First-principles data

| formula | space group | system | functional | remark | formation energy [eV/atom] |
|---|---|---|---|---|---|
| Mn3S2Te | P63mc, No. 186 | - | SevenNet-l3i5 (machine-learned potential) | - | -0.37 |
| YRu3AlP | P-6m2 | - | PET-OMat-S (machine-learned potential) | - | -0.54 |
| CoPtPd6Si8 | Pm | - | DFT-PBEsol | - | -0.64 |
| GaSH | Amm2 | - | r2SCAN+D3(BJ) | - | -0.29 |
| Ba4SrCdN2Bi2 | Cmmm, No. 65 | - | WC | doubtful: it includes the strain energy of another functional's geometry | -0.76 |
| LiMgPtPb | F-43m, No. 216 | - | rMS-RPBEl | - | -0.51 |
| TiVMoGa4 | I-4m2 | - | PET-OMAD-S (machine-learned potential) | - | -0.31 |
| V2MoSeTe5 | Cm, No. 8 | - | PET-OMat-S (machine-learned potential) | doubtful: it includes the strain energy of another functional's geometry | -0.36 |
| MnFe3PdNi3 | Imm2, No. 44 | - | SevenNet-l3i5 (machine-learned potential) | - | -0.05 |
| ordered CoGa0.2Al0.8 | P4/mmm, No. 123 | - | SOGGA | - | -0.57 |
| Cs2SnCl6 | I4/mmm | started as P21/c | DFT (r2SCAN) | - | -1.78 |
| BaSnCl4 | P4/mmm, No. 123 | - | GAM | - | -1.80 |
| Sc3Co4Zn | R-3m | - | DFT-PBEsol | - | -0.28 |
| Hf3In2 | R-3m | - | DFT-PBEsol | - | -0.13 |
| VTiTaC3 | Imm2, No. 44 | - | PET-OMat-S (machine-learned potential) | - | -0.67 |
| Pb2Ti2O5 | Pmmm, No. 47 | - | MACE-MPA-0 (machine-learned potential) | - | -2.18 |
| La2Ni4ZnGa3 | P-4m2, No. 115 | - | DFT (r2SCAN) | - | -0.52 |
| ZnZr4In5 | P4/mmm, No. 123 | - | DFT-PBEsol | - | -0.26 |
| monoclinic Cr5Te8 | - | - | DFT (LDA) | doubtful: it includes the strain energy of another functional's geometry | -0.01 |
| Sc2MnCuSn4 | Amm2, No. 38 | - | DFT-PBEsol | - | -0.31 |
| C7H5BrS2 | P21, No. 4 | - | DFT (r2SCAN) | doubtful: it includes the strain energy of another functional's geometry | 0.06 |
| Mn6PtPd | Fm-3m, No. 225 | - | PET-OMat-S (machine-learned potential) | - | -0.06 |
| Pb5SnSe3S3 | P4/mmm, No. 123 | - | DFT-PBEsol | - | -0.52 |
| LaMgGa | P63/mmc, No. 194 | - | r2SCAN+D3(BJ) | - | -0.48 |